GGA-PBEsol predicts that Ta<sub>2</sub>NbP<sub>3</sub> (space group No. 174) has a density of states N(E) averaged over approximately E<sub>F</sub> ± 0.2 eV of 0.396 states/eV per atom.

LDA (VWN) predicts that Nb<sub>2</sub>CuAl (space group No. 47) has a density of states N(E) averaged over approximately E<sub>F</sub> ± 0.2 eV of 0.657 states/eV per atom and an average Fermi velocity of 3.812 10⁵ m/s.

GGA-PBEsol predicts that MgCNi3 (space group Pm-3m) (-2.4% biaxial strain in the (001) plane) has a density of states N(E) averaged over approximately E<sub>F</sub> ± 0.2 eV of 0.827 states/eV per atom, an E<sub>strain</sub> of 16.20 meV/atom and a ⟨σ<sub>∥</sub>⟩ (tension positive) of -10.62 GPa.

r²SCAN gives Cd<sub>2</sub>CrO<sub>4</sub> (space group No. 139) (pressurized to 15 GPa) a density of states N(E) averaged over approximately E<sub>F</sub> ± 0.2 eV of 0.287 states/eV per atom, a spin polarization near the Fermi level of 99.96 % and a maximum atom-resolved spin moment of 1.953 μB.

LDA gives TaWMo<sub>3</sub>As<sub>5</sub> (space group No. 156) a density of states N(E) averaged over approximately E<sub>F</sub> ± 0.2 eV of 0.450 states/eV per atom.

r²SCAN predicts that B2 TiPt (space group No. 221) has a density of states N(E) averaged over approximately E<sub>F</sub> ± 0.2 eV of 1.327 states/eV per atom and an average Fermi velocity of 4.049 10⁵ m/s.

LDA predicts that InGaBi2 (space group P-4m2) (remark: doubtful) has a density of states N(E) averaged over approximately E<sub>F</sub> ± 0.2 eV of 0.116 states/eV per atom.

SCAN gives RhCu2Al3 (space group Fmm2) a density of states N(E) averaged over approximately E<sub>F</sub> ± 0.2 eV of 0.355 states/eV per atom.